Relaxed structures from a DFT study of Ir on Ga's site in GaN (P63mc)

They can include metastable forms and reference structures, such as a clean host or a free molecule. Learned potentials proposed many of the starting structures, and made any amorphous part.

A periodic cell (Ga149IrN150, charge +2), relaxed in r2SCAN:
300
Lattice="15.919 0 0 -7.9595 13.7863 0 0 0 15.5531" pbc="T T T"
Ga -0.001 1.839 0
Ga 3.179 1.84 -0.001
Ga 6.364 1.84 0.003
Ga 9.553 1.84 0.003
Ga 12.738 1.84 -0.001
Ga -1.591 4.597 0
Ga 1.589 4.597 0
Ga 4.771 4.598 -0.001
Ga 11.145 4.598 -0.001
Ga -3.184 7.352 0
Ga -0.001 7.351 0
Ga 3.181 7.352 0
Ga 6.366 7.355 0
Ga 9.551 7.355 0
Ga -4.778 10.109 0
Ga -1.594 10.106 -0.001
Ga 1.591 10.106 -0.001
Ga 4.776 10.109 0
Ga 7.958 10.11 -0.001
Ga -6.371 12.867 0
Ga -0.001 12.865 0.003
Ga 6.368 12.867 0
N -0.001 1.839 1.953
N 3.181 1.839 1.954
N 6.365 1.839 1.964
N 9.551 1.839 1.964
N 12.735 1.839 1.954
N -1.593 4.596 1.953
N 1.59 4.596 1.953
N 4.773 4.597 1.954
N 7.958 4.597 1.954
N 11.143 4.597 1.954
N -3.185 7.352 1.953
N -0.001 7.352 1.953
N 3.182 7.352 1.953
N 6.366 7.353 1.954
N 9.55 7.353 1.954
N -4.777 10.11 1.954
N -1.594 10.108 1.954
N 1.591 10.109 1.954
N 4.775 10.11 1.954
N 7.958 10.11 1.953
N -6.369 12.867 1.954
N -3.187 12.866 1.954
N -0.001 12.866 1.964
N 3.184 12.866 1.954
N 6.367 12.867 1.954
Ga 1.587 0.918 2.588
Ga 4.764 0.916 2.579
Ga 7.958 0.919 2.573
Ga 11.152 0.916 2.579
Ga 14.329 0.918 2.588
Ga -0.001 3.677 2.589
Ga 3.179 3.678 2.587
Ga 6.364 3.687 2.579
Ga 9.552 3.687 2.579
Ga 12.737 3.678 2.587
Ga -1.593 6.433 2.589
Ga 1.59 6.433 2.589
Ga 4.774 6.437 2.588
Ga 7.958 6.44 2.588
Ga 11.143 6.437 2.588
Ga -3.188 9.188 2.588
Ga -0.001 9.187 2.587
Ga 3.185 9.188 2.588
Ga 6.368 9.192 2.589
Ga 9.549 9.192 2.589
Ga -4.783 11.945 2.588
Ga -1.601 11.941 2.579
Ga 1.599 11.941 2.579
Ga 4.78 11.945 2.588
Ga 7.958 11.947 2.589
N 1.59 0.918 4.544
N 4.768 0.916 4.547
N 11.148 0.916 4.547
N 14.327 0.918 4.544
N -0.001 3.677 4.544
N 3.182 3.677 4.545
N 6.366 3.684 4.547
N 9.55 3.684 4.547
N 12.734 3.677 4.545
N -1.593 6.434 4.544
N 1.59 6.434 4.544
N 4.775 6.435 4.544
N 7.958 6.435 4.545
N 11.142 6.435 4.544
N -3.186 9.191 4.544
N -0.001 9.191 4.545
N 3.184 9.191 4.544
N 6.367 9.191 4.544
N 9.55 9.191 4.544
N -4.778 11.948 4.546
N -1.599 11.944 4.547
N 1.597 11.944 4.547
N 4.775 11.948 4.545
N 7.958 11.948 4.544
N 7.958 0.919 4.569
Ga 6.345 1.851 5.112
Ga 9.572 1.851 5.112
Ga -0.001 12.842 5.112
Ga -0.001 1.84 5.178
Ga 3.17 1.843 5.175
Ga 12.746 1.843 5.174
Ga -1.59 4.598 5.18
Ga 1.587 4.598 5.18
Ga 4.765 4.604 5.174
Ga 7.958 4.607 5.177
Ga 11.152 4.604 5.174
Ga -0.001 7.349 5.18
Ga -3.183 7.352 5.178
Ga 3.181 7.352 5.178
Ga 6.365 7.357 5.18
Ga 9.551 7.357 5.18
Ga -4.78 10.107 5.18
Ga -1.596 10.097 5.174
Ga 1.593 10.097 5.174
Ga 4.777 10.107 5.18
Ga 7.958 10.11 5.181
Ga -6.373 12.866 5.18
Ga -3.195 12.861 5.177
Ga 3.193 12.861 5.177
Ga 6.37 12.866 5.18
N -0.001 1.842 7.134
N 3.184 1.843 7.134
N 6.358 1.843 7.139
N 9.558 1.843 7.139
N 12.733 1.843 7.134
N -1.593 4.595 7.135
N 1.591 4.595 7.135
N 4.771 4.592 7.134
N 7.958 4.596 7.138
N 11.145 4.592 7.134
N -3.182 7.351 7.134
N -0.001 7.353 7.135
N 3.18 7.351 7.134
N 6.364 7.352 7.135
N 9.552 7.352 7.135
N -4.775 10.109 7.135
N -1.589 10.109 7.134
N 1.586 10.109 7.134
N 4.773 10.109 7.135
N 7.958 10.11 7.136
N -6.369 12.869 7.136
N -3.186 12.867 7.138
N -0.001 12.858 7.139
N 3.183 12.867 7.138
N 6.367 12.869 7.135
Ir 7.958 0.919 7.692
Ga 1.579 0.916 7.778
Ga 4.708 0.889 7.806
Ga 11.208 0.889 7.806
Ga 14.337 0.916 7.778
Ga -0.001 3.679 7.778
Ga 3.172 3.682 7.783
Ga 6.359 3.749 7.806
Ga 9.557 3.749 7.806
Ga 12.744 3.682 7.783
Ga -1.591 6.432 7.778
Ga 1.588 6.432 7.778
Ga 4.771 6.445 7.778
Ga 11.145 6.445 7.778
Ga 7.958 6.455 7.779
Ga -3.193 9.182 7.778
Ga -0.001 9.179 7.783
Ga 3.191 9.182 7.778
Ga 6.369 9.192 7.777
Ga 9.548 9.192 7.777
Ga -4.796 11.938 7.779
Ga -1.653 11.906 7.806
Ga 1.65 11.906 7.806
Ga 4.793 11.938 7.779
Ga 7.958 11.946 7.777
N 1.59 0.918 9.728
N 4.769 0.916 9.736
N 7.958 0.919 9.671
N 11.147 0.916 9.736
N 14.326 0.918 9.728
N -0.001 3.676 9.729
N 3.183 3.676 9.731
N 6.366 3.683 9.736
N 9.55 3.683 9.736
N 12.733 3.676 9.731
N -1.594 6.434 9.729
N 1.591 6.434 9.729
N 4.775 6.434 9.728
N 7.958 6.433 9.729
N 11.142 6.434 9.728
N -3.186 9.191 9.728
N -0.001 9.192 9.731
N 3.183 9.191 9.728
N 6.366 9.191 9.728
N 9.55 9.191 9.728
N -4.777 11.948 9.729
N -1.599 11.945 9.736
N 1.596 11.945 9.736
N 4.774 11.948 9.729
N 7.958 11.948 9.728
Ga -0.001 1.84 10.372
Ga 3.166 1.844 10.381
Ga 12.751 1.844 10.381
Ga 6.325 1.862 10.381
Ga 9.591 1.862 10.381
Ga -1.589 4.598 10.373
Ga 1.586 4.598 10.373
Ga 4.761 4.607 10.381
Ga 7.958 4.61 10.389
Ga 11.156 4.607 10.381
Ga -0.001 7.348 10.373
Ga -3.183 7.352 10.372
Ga 3.181 7.352 10.372
Ga 6.365 7.357 10.373
Ga 9.551 7.357 10.373
Ga -4.78 10.107 10.373
Ga -1.596 10.092 10.381
Ga 1.594 10.093 10.381
Ga 4.777 10.107 10.373
Ga 7.958 10.11 10.371
Ga -0.001 12.82 10.381
Ga -6.373 12.866 10.373
Ga -3.197 12.86 10.389
Ga 3.195 12.86 10.389
Ga 6.37 12.866 10.373
N -0.001 1.838 12.322
N 3.184 1.838 12.326
N 6.372 1.835 12.314
N 9.544 1.835 12.314
N 12.733 1.839 12.326
N -1.593 4.595 12.322
N 1.591 4.595 12.322
N 4.775 4.594 12.326
N 7.958 4.596 12.329
N 11.142 4.594 12.326
N -3.185 7.353 12.322
N -0.001 7.353 12.322
N 3.182 7.353 12.322
N 6.366 7.352 12.322
N 9.55 7.352 12.322
N -4.777 10.11 12.322
N -1.593 10.111 12.326
N 1.59 10.111 12.326
N 4.774 10.11 12.322
N 7.958 10.11 12.321
N -6.369 12.868 12.322
N -3.185 12.867 12.329
N -0.001 12.874 12.314
N 3.183 12.867 12.329
N 6.366 12.868 12.322
Ga 1.587 0.918 12.965
Ga 4.769 0.917 12.968
Ga 7.958 0.919 12.973
Ga 11.147 0.917 12.968
Ga 14.329 0.918 12.965
Ga -0.001 3.677 12.963
Ga 3.179 3.678 12.967
Ga 6.365 3.682 12.968
Ga 9.551 3.682 12.968
Ga 12.737 3.679 12.967
Ga -1.593 6.434 12.963
Ga 1.59 6.434 12.963
Ga 4.774 6.437 12.965
Ga 7.958 6.441 12.966
Ga 11.142 6.437 12.965
Ga -3.188 9.189 12.965
Ga -0.001 9.187 12.967
Ga 3.185 9.189 12.965
Ga 6.367 9.192 12.963
Ga 9.549 9.192 12.963
Ga -4.783 11.945 12.966
Ga -1.598 11.945 12.968
Ga 1.595 11.945 12.968
Ga 4.78 11.945 12.966
Ga 7.958 11.947 12.963
N 1.591 0.919 14.915
N 4.776 0.92 14.917
N 7.958 0.919 14.92
N 11.14 0.92 14.917
N 14.326 0.919 14.915
N -0.001 3.676 14.914
N 3.182 3.677 14.916
N 6.366 3.674 14.917
N 9.55 3.674 14.917
N 12.734 3.677 14.916
N -1.593 6.434 14.914
N 1.591 6.434 14.914
N 4.775 6.434 14.915
N 7.958 6.434 14.916
N 11.142 6.434 14.915
N -3.186 9.191 14.915
N -0.001 9.191 14.916
N 3.183 9.191 14.915
N 6.366 9.191 14.914
N 9.55 9.191 14.914
N -4.777 11.948 14.916
N -1.591 11.949 14.917
N 1.589 11.949 14.917
N 4.775 11.948 14.916
N 7.958 11.948 14.914
Ga 7.958 4.599 15.551
Ga -3.188 12.866 15.551
Ga 3.186 12.866 15.551

A periodic cell (Ga149IrN150, charge +1, net moment 1 μB), relaxed in r2SCAN:
300
Lattice="15.919 0 0 -7.9595 13.7863 0 0 0 15.5531" pbc="T T T"
Ga -0.001 1.839 -0.001
Ga 3.183 1.839 -0.001
Ga 6.368 1.837 0.005
Ga 9.549 1.837 0.005
Ga 12.735 1.839 -0.001
Ga -1.592 4.595 0
Ga 1.591 4.595 0
Ga -0.001 7.349 0.001
Ga -3.184 7.351 0
Ga 3.183 7.351 0
Ga 6.367 7.355 -0.001
Ga 9.551 7.355 -0.001
Ga -4.777 10.11 0.001
Ga -1.593 10.106 0
Ga 1.592 10.106 0
Ga 4.776 10.11 0.001
Ga 7.959 10.112 0
Ga -6.369 12.868 0
Ga -3.185 12.867 -0.001
Ga -0.001 12.865 0.005
Ga 3.184 12.867 -0.001
Ga 6.367 12.868 0
N 7.959 4.601 1.948
N -0.001 1.839 1.953
N 3.185 1.839 1.954
N 6.371 1.838 1.967
N 9.546 1.838 1.967
N 12.733 1.839 1.954
N -1.593 4.595 1.953
N 1.591 4.595 1.953
N 4.774 4.597 1.95
N 11.143 4.597 1.95
N -3.184 7.352 1.952
N -0.001 7.351 1.954
N 3.183 7.352 1.952
N 6.366 7.356 1.952
N 9.551 7.356 1.952
N -4.776 10.112 1.954
N -1.593 10.107 1.953
N 1.591 10.107 1.953
N 4.775 10.112 1.954
N 7.959 10.113 1.953
N -6.368 12.869 1.954
N -3.184 12.868 1.954
N -0.001 12.866 1.965
N 3.183 12.868 1.954
N 6.366 12.869 1.954
Ga 1.59 0.92 2.59
Ga 4.771 0.918 2.588
Ga 7.959 0.914 2.599
Ga 11.147 0.918 2.588
Ga 14.327 0.92 2.59
Ga -0.001 3.677 2.59
Ga 3.183 3.678 2.589
Ga 6.367 3.687 2.581
Ga 9.55 3.687 2.581
Ga 12.735 3.678 2.589
Ga -1.593 6.432 2.591
Ga 1.592 6.433 2.591
Ga 4.776 6.437 2.588
Ga 7.959 6.442 2.588
Ga 11.142 6.437 2.588
Ga -3.187 9.189 2.589
Ga -0.001 9.187 2.591
Ga 3.186 9.189 2.589
Ga 6.368 9.194 2.591
Ga 9.55 9.194 2.591
Ga -4.778 11.948 2.591
Ga -1.599 11.941 2.585
Ga 1.597 11.941 2.585
Ga 4.777 11.948 2.591
Ga 7.959 11.95 2.591
N 1.592 0.921 4.545
N 4.776 0.921 4.55
N 11.142 0.92 4.55
N 14.326 0.921 4.545
N -0.001 3.677 4.545
N 3.185 3.678 4.544
N 6.369 3.693 4.537
N 9.548 3.693 4.538
N 12.732 3.678 4.544
N -1.594 6.432 4.545
N 1.592 6.433 4.545
N 4.777 6.438 4.542
N 7.959 6.445 4.542
N 11.141 6.438 4.542
N -3.189 9.188 4.543
N -0.001 9.187 4.546
N 3.187 9.188 4.543
N 6.367 9.197 4.544
N 9.551 9.197 4.544
N -1.601 11.937 4.544
N 1.6 11.937 4.544
N -4.774 11.952 4.547
N 4.773 11.952 4.547
N 7.959 11.953 4.545
N 7.959 0.908 4.597
Ga 6.351 1.865 5.147
Ga 9.566 1.864 5.147
Ga -0.001 1.84 5.181
Ga 3.178 1.843 5.18
Ga 12.74 1.843 5.18
Ga -1.592 4.596 5.182
Ga 1.59 4.596 5.182
Ga 4.771 4.606 5.179
Ga 7.959 4.614 5.18
Ga 11.147 4.606 5.179
Ga -0.001 7.347 5.183
Ga -3.185 7.351 5.181
Ga 3.184 7.351 5.181
Ga 6.366 7.361 5.181
Ga 9.552 7.361 5.181
Ga -4.777 10.112 5.183
Ga -1.597 10.094 5.182
Ga 1.596 10.094 5.182
Ga 4.775 10.112 5.183
Ga 7.959 10.115 5.183
Ga -0.001 12.817 5.154
Ga -6.369 12.87 5.182
Ga -3.186 12.866 5.184
Ga 3.184 12.865 5.184
Ga 6.368 12.87 5.182
N -0.001 1.839 7.136
N 3.19 1.842 7.136
N 12.727 1.842 7.136
N 6.354 1.915 7.13
N 9.563 1.914 7.13
N -1.593 4.592 7.136
N 1.592 4.592 7.136
N 4.769 4.609 7.134
N 7.959 4.626 7.135
N 11.148 4.608 7.134
N -3.184 7.346 7.135
N -0.001 7.343 7.137
N 3.183 7.346 7.135
N 6.364 7.364 7.136
N 9.554 7.364 7.136
N -4.774 10.115 7.138
N -1.602 10.078 7.136
N 1.601 10.077 7.136
N 4.772 10.115 7.138
N 7.959 10.117 7.137
N 0 12.71 7.141
N -6.367 12.872 7.137
N -3.174 12.87 7.141
N 3.173 12.87 7.141
N 6.365 12.872 7.137
Ir 7.958 0.848 7.664
Ga 1.589 0.921 7.778
Ga 4.758 0.915 7.789
Ga 11.159 0.914 7.789
Ga 14.328 0.921 7.778
Ga -0.001 3.677 7.777
Ga 3.182 3.683 7.779
Ga 6.369 3.746 7.794
Ga 9.548 3.745 7.794
Ga 12.735 3.683 7.779
Ga -1.593 6.429 7.777
Ga 1.592 6.429 7.777
Ga 4.774 6.445 7.778
Ga 11.143 6.445 7.778
Ga 7.959 6.464 7.779
Ga -3.197 9.174 7.78
Ga -0.001 9.174 7.78
Ga 3.195 9.174 7.78
Ga 6.368 9.201 7.777
Ga 9.55 9.201 7.777
Ga -4.783 11.95 7.778
Ga -1.64 11.884 7.806
Ga 1.639 11.884 7.806
Ga 4.781 11.949 7.778
Ga 7.959 11.953 7.777
N 1.593 0.92 9.729
N 4.776 0.917 9.729
N 7.959 0.887 9.68
N 11.141 0.917 9.729
N 14.325 0.92 9.729
N -0.001 3.675 9.729
N 3.186 3.676 9.73
N 6.371 3.685 9.734
N 9.547 3.684 9.734
N 12.731 3.676 9.73
N -1.594 6.431 9.73
N 1.593 6.431 9.73
N 4.778 6.434 9.73
N 7.959 6.44 9.731
N 11.14 6.434 9.73
N -3.189 9.185 9.732
N -0.001 9.185 9.732
N 3.188 9.185 9.732
N 6.367 9.195 9.729
N 9.55 9.195 9.729
N -4.775 11.95 9.73
N -1.602 11.93 9.742
N 1.601 11.93 9.742
N 4.774 11.95 9.73
N 7.959 11.951 9.729
Ga -0.001 1.839 10.37
Ga 3.179 1.841 10.373
Ga 6.354 1.849 10.358
Ga 9.564 1.849 10.358
Ga 12.739 1.841 10.373
Ga -1.592 4.594 10.37
Ga 1.59 4.594 10.37
Ga 4.77 4.601 10.376
Ga 7.959 4.608 10.381
Ga 11.147 4.601 10.376
Ga -3.186 7.348 10.373
Ga -0.001 7.344 10.371
Ga 3.184 7.348 10.373
Ga 6.366 7.359 10.372
Ga 9.551 7.359 10.372
Ga -4.778 10.11 10.372
Ga -1.596 10.088 10.382
Ga 1.595 10.088 10.382
Ga 4.776 10.11 10.372
Ga 7.959 10.113 10.37
Ga -0.001 12.823 10.372
Ga -6.369 12.868 10.371
Ga -3.189 12.863 10.38
Ga 3.188 12.863 10.38
Ga 6.368 12.868 10.371
N -0.001 1.837 12.322
N 3.186 1.837 12.322
N 6.375 1.834 12.306
N 9.543 1.834 12.306
N 12.731 1.837 12.322
N -1.593 4.593 12.322
N 1.592 4.593 12.322
N 4.776 4.594 12.325
N 7.959 4.598 12.327
N 11.141 4.594 12.325
N -0.001 7.349 12.323
N -3.185 7.35 12.324
N 3.184 7.35 12.324
N 6.367 7.354 12.323
N 9.551 7.354 12.323
N -4.776 10.111 12.323
N -1.592 10.105 12.329
N 1.591 10.105 12.329
N 4.774 10.111 12.323
N 7.959 10.112 12.322
N -6.368 12.868 12.322
N -3.183 12.867 12.327
N -0.001 12.866 12.317
N 3.182 12.867 12.327
N 6.366 12.868 12.322
Ga 1.591 0.919 12.962
Ga 4.776 0.918 12.961
Ga 7.959 0.915 12.965
Ga 11.141 0.918 12.961
Ga 14.327 0.919 12.962
Ga -0.001 3.675 12.962
Ga 3.182 3.676 12.963
Ga 6.368 3.676 12.961
Ga 9.549 3.676 12.961
Ga 12.735 3.676 12.963
Ga -1.593 6.431 12.963
Ga 1.592 6.431 12.963
Ga 4.776 6.434 12.963
Ga 7.959 6.439 12.964
Ga 11.141 6.434 12.963
Ga -3.188 9.187 12.965
Ga -0.001 9.184 12.967
Ga 3.186 9.187 12.965
Ga 6.368 9.193 12.962
Ga 9.55 9.193 12.962
Ga -4.779 11.947 12.964
Ga -1.595 11.943 12.965
Ga 1.594 11.943 12.965
Ga 4.778 11.947 12.964
Ga 7.959 11.949 12.962
N 1.592 0.92 14.915
N 4.779 0.92 14.915
N 7.959 0.917 14.916
N 11.139 0.92 14.915
N 14.325 0.92 14.915
N -0.001 3.676 14.914
N 3.183 3.676 14.914
N 6.368 3.672 14.914
N 9.55 3.672 14.914
N 12.734 3.676 14.914
N -1.593 6.432 14.915
N 1.592 6.432 14.915
N 4.776 6.433 14.914
N 7.959 6.436 14.914
N 11.141 6.433 14.914
N -3.186 9.19 14.916
N -0.001 9.188 14.918
N 3.184 9.19 14.916
N 6.367 9.193 14.914
N 9.551 9.193 14.914
N -4.776 11.949 14.916
N -1.591 11.948 14.917
N 1.59 11.948 14.917
N 4.775 11.949 14.916
N 7.959 11.95 14.915
Ga 4.774 4.596 15.55
Ga 7.959 4.599 15.547
Ga 11.144 4.596 15.55

A periodic cell (Ga149IrN150, net moment 2 μB), relaxed in r2SCAN:
300
Lattice="15.919 0 0 -7.9595 13.7863 0 0 0 15.5531" pbc="T T T"
Ga 6.384 1.843 0.003
Ga 9.534 1.843 0.003
Ga 3.249 1.863 0.015
Ga 12.668 1.863 0.015
Ga 4.783 4.607 0
Ga 7.959 4.603 0.001
Ga 11.135 4.607 0
Ga -3.187 7.357 0
Ga 3.186 7.357 0
Ga 6.369 7.358 0
Ga 9.548 7.358 0
Ga -4.771 10.102 0.002
Ga -1.591 10.108 -0.001
Ga 1.59 10.108 -0.001
Ga 4.769 10.102 0.002
Ga 7.959 10.113 0.001
Ga -6.353 12.847 0.014
Ga 6.351 12.847 0.014
Ga -3.179 12.867 0
Ga -0.001 12.866 0
Ga 3.178 12.867 0
N -1.596 4.592 1.948
N 1.595 4.592 1.948
N -0.001 1.804 1.972
N 3.196 1.839 1.962
N 6.371 1.84 1.957
N 9.546 1.84 1.957
N 12.722 1.839 1.962
N 4.777 4.597 1.954
N 7.959 4.598 1.954
N 11.141 4.597 1.954
N -0.001 7.349 1.951
N -3.185 7.351 1.954
N 3.184 7.351 1.954
N 6.368 7.354 1.954
N 9.55 7.354 1.954
N -4.774 10.104 1.956
N -1.592 10.108 1.953
N 1.591 10.108 1.953
N 4.772 10.104 1.956
N 7.959 10.11 1.955
N -6.36 12.853 1.962
N -3.181 12.866 1.955
N -0.001 12.867 1.954
N 3.18 12.866 1.955
N 6.359 12.853 1.962
Ga 1.613 0.9 2.595
Ga 4.785 0.916 2.599
Ga 7.959 0.918 2.596
Ga 11.133 0.916 2.599
Ga 14.304 0.9 2.595
Ga -0.001 3.676 2.569
Ga 3.185 3.678 2.595
Ga 6.368 3.678 2.594
Ga 9.549 3.678 2.594
Ga 12.733 3.678 2.595
Ga -1.592 6.43 2.589
Ga 1.591 6.43 2.589
Ga 4.776 6.435 2.593
Ga 7.959 6.435 2.593
Ga 11.142 6.435 2.593
Ga -3.182 9.187 2.594
Ga -0.001 9.187 2.59
Ga 3.181 9.187 2.594
Ga 6.367 9.191 2.594
Ga 9.551 9.191 2.594
Ga -4.768 11.94 2.598
Ga -1.59 11.945 2.592
Ga 1.589 11.945 2.592
Ga 4.766 11.94 2.598
Ga 7.959 11.947 2.597
N 1.595 0.916 4.548
N 7.959 0.918 4.549
N 14.323 0.916 4.548
N -0.001 3.667 4.53
N 3.184 3.675 4.548
N 6.368 3.677 4.547
N 9.55 3.677 4.547
N 12.733 3.675 4.548
N -1.592 6.43 4.543
N 1.591 6.43 4.543
N 4.776 6.434 4.546
N 7.959 6.434 4.546
N 11.142 6.434 4.546
N -3.183 9.189 4.547
N -0.001 9.188 4.544
N 3.182 9.189 4.547
N 6.367 9.191 4.547
N 9.551 9.191 4.547
N -1.591 11.946 4.546
N 1.59 11.946 4.546
N 4.778 0.917 4.551
N 11.14 0.917 4.551
N -4.774 11.946 4.55
N 4.772 11.946 4.55
N 7.959 11.948 4.551
Ga -0.001 1.834 5.183
Ga 3.186 1.837 5.187
Ga 6.369 1.839 5.186
Ga 9.549 1.839 5.187
Ga 12.732 1.837 5.187
Ga -1.59 4.591 5.179
Ga 1.589 4.591 5.179
Ga 4.776 4.596 5.184
Ga 7.959 4.597 5.185
Ga 11.141 4.596 5.184
Ga -3.183 7.35 5.183
Ga -0.001 7.35 5.181
Ga 3.182 7.35 5.183
Ga 6.367 7.353 5.185
Ga 9.551 7.353 5.185
Ga -4.775 10.107 5.187
Ga -1.591 10.108 5.185
Ga 1.59 10.108 5.185
Ga 4.774 10.107 5.187
Ga 7.959 10.109 5.187
Ga -6.366 12.864 5.189
Ga -3.182 12.865 5.187
Ga -0.001 12.865 5.186
Ga 3.18 12.865 5.187
Ga 6.365 12.864 5.189
N -0.001 1.836 7.137
N 3.183 1.837 7.14
N 6.368 1.839 7.138
N 9.55 1.839 7.139
N 12.735 1.837 7.14
N -1.59 4.593 7.134
N 1.589 4.593 7.134
N 4.776 4.597 7.136
N 7.959 4.597 7.138
N 11.142 4.597 7.136
N -3.184 7.352 7.136
N -0.001 7.353 7.134
N 3.183 7.352 7.136
N 6.367 7.354 7.138
N 9.551 7.354 7.138
N -4.776 10.11 7.139
N -1.592 10.109 7.138
N 1.591 10.109 7.138
N 4.775 10.11 7.139
N 7.959 10.111 7.14
N -6.368 12.868 7.142
N -3.183 12.866 7.139
N -0.001 12.867 7.139
N 3.182 12.866 7.139
N 6.366 12.868 7.142
Ga 1.591 0.92 7.781
Ga 4.777 0.918 7.776
Ga 7.959 0.919 7.777
Ga 11.141 0.918 7.776
Ga 14.327 0.92 7.781
Ga -0.001 3.673 7.779
Ga 3.184 3.678 7.772
Ga 6.367 3.678 7.776
Ga 9.55 3.678 7.776
Ga 12.733 3.678 7.772
Ga -1.592 6.433 7.772
Ga 1.59 6.433 7.772
Ga 4.775 6.435 7.776
Ga 7.959 6.435 7.777
Ga 11.142 6.435 7.776
Ga -3.184 9.19 7.776
Ga -0.001 9.19 7.776
Ga 3.182 9.19 7.776
Ga 6.367 9.192 7.778
Ga 9.551 9.192 7.778
Ga -4.775 11.947 7.778
Ga -1.592 11.947 7.778
Ga 1.59 11.947 7.778
Ga 4.773 11.948 7.778
Ga 7.959 11.948 7.779
N 1.59 0.922 9.739
N 4.778 0.919 9.727
N 7.959 0.919 9.729
N 11.139 0.919 9.727
N 14.327 0.923 9.739
N -0.001 3.673 9.737
N 3.187 3.68 9.723
N 6.368 3.679 9.728
N 9.55 3.679 9.728
N 12.731 3.68 9.723
N -1.593 6.436 9.724
N 1.591 6.436 9.724
N 4.776 6.436 9.728
N 7.959 6.436 9.729
N 11.142 6.436 9.728
N -3.184 9.192 9.729
N -0.001 9.191 9.729
N 3.183 9.192 9.729
N 6.367 9.194 9.73
N 9.55 9.194 9.73
N -4.775 11.949 9.731
N -1.592 11.948 9.731
N 1.591 11.948 9.731
N 4.774 11.949 9.731
N 7.959 11.951 9.732
Ga -0.001 1.838 10.386
Ga 3.191 1.844 10.361
Ga 6.369 1.841 10.367
Ga 9.549 1.841 10.367
Ga 12.727 1.844 10.361
Ga -1.597 4.599 10.362
Ga 1.596 4.599 10.362
Ga 4.777 4.599 10.367
Ga 7.959 4.598 10.368
Ga 11.14 4.599 10.367
Ga -3.184 7.354 10.367
Ga -0.001 7.352 10.367
Ga 3.183 7.354 10.367
Ga 6.367 7.355 10.369
Ga 9.55 7.355 10.369
Ga -4.775 10.11 10.369
Ga -1.592 10.11 10.369
Ga 1.591 10.11 10.369
Ga 4.774 10.11 10.369
Ga 7.959 10.112 10.371
Ga -6.366 12.866 10.369
Ga -3.183 12.868 10.37
Ga -0.001 12.868 10.369
Ga 3.182 12.868 10.37
Ga 6.365 12.866 10.369
N 3.201 1.848 12.311
N 6.372 1.843 12.319
N 9.546 1.843 12.319
N 12.717 1.848 12.311
N -1.604 4.602 12.309
N 1.602 4.602 12.309
N 4.78 4.601 12.32
N 7.959 4.601 12.321
N 11.138 4.601 12.32
N -3.187 7.356 12.318
N -0.001 7.352 12.32
N 3.185 7.356 12.318
N 6.368 7.358 12.321
N 9.549 7.358 12.321
N -4.776 10.11 12.321
N -1.592 10.11 12.322
N 1.591 10.11 12.322
N 4.774 10.11 12.321
N 7.959 10.117 12.324
N -6.364 12.867 12.323
N -3.183 12.87 12.324
N -0.001 12.869 12.322
N 3.182 12.87 12.324
N 6.362 12.867 12.323
N -0.001 1.836 12.367
Ga 1.628 0.918 12.947
Ga 14.29 0.918 12.948
Ga 4.786 0.922 12.962
Ga 7.959 0.921 12.96
Ga 11.131 0.922 12.962
Ga -0.001 3.707 12.952
Ga 3.189 3.684 12.958
Ga 6.369 3.68 12.961
Ga 9.548 3.68 12.961
Ga 12.729 3.684 12.959
Ga -1.596 6.437 12.961
Ga 1.594 6.437 12.961
Ga 4.777 6.439 12.959
Ga 7.959 6.438 12.96
Ga 11.141 6.439 12.959
Ga -3.184 9.191 12.961
Ga -0.001 9.19 12.961
Ga 3.183 9.191 12.961
Ga 6.367 9.195 12.962
Ga 9.551 9.195 12.962
Ga -4.771 11.945 12.965
Ga -1.591 11.948 12.962
Ga 1.59 11.948 12.962
Ga 4.77 11.945 12.965
Ga 7.959 11.955 12.965
N 1.758 0.87 14.902
N 4.813 0.918 14.913
N 7.959 0.917 14.912
N 11.105 0.918 14.913
N 14.16 0.87 14.902
N 3.196 3.688 14.911
N 6.371 3.681 14.915
N 9.547 3.681 14.915
N 12.722 3.688 14.911
N -0.001 3.787 14.872
N -1.603 6.449 14.912
N 1.601 6.449 14.912
N 4.78 6.442 14.913
N 7.959 6.439 14.914
N 11.138 6.442 14.913
N -3.183 9.191 14.913
N -0.001 9.191 14.913
N 3.181 9.191 14.913
N 6.368 9.195 14.915
N 9.55 9.195 14.915
N -4.761 11.93 14.916
N -1.589 11.945 14.915
N 1.588 11.945 14.915
N 4.76 11.93 14.916
N 7.959 11.955 14.917
Ir 0 1.703 15.501
Ga -1.599 4.603 15.546
Ga 1.597 4.603 15.546
Ga -0.001 7.35 15.548
